1. clean Ni(110) surface, recoil ejection of Ni from the surface, Ni PKA (outermost, 7 Ni–Ni bonds to the surface), E<sub>PKA</sub> = 5.728 eV at 0° to the outward normal, 0.68 nm² cell, 0 K, 1 trajectory: r2SCAN molecular dynamics nickel height increase Δh at 13.68 fs 0.58 Å, nickel height increase Δh at 25.4 fs 1.02 Å, nickel height increase Δh at 41.56 fs 1.55 Å, nickel height increase Δh at 60.96 fs 2.08 Å, nickel height increase Δh at 80.51 fs 2.53 Å, nickel height increase Δh at 109.64 fs 3.06 Å